Calculated properties

Calculations on Ba incorporated on the Y sublattice (BaY) in YAG (Y3Al5O12) with r²SCAN yield a Bader charge of the Ba atom in charge state -1 of 1.51 e.